Calculated properties

BAs in R-3m, interstitial H / a hydrogen-like model (on r2SCAN+rVV10's band mass) (remark: a hydrogen-like estimate) / energy separation between the deepest defect level and the nearest band edge: 0.03 eV / donor level below the CBM: 0.03 eV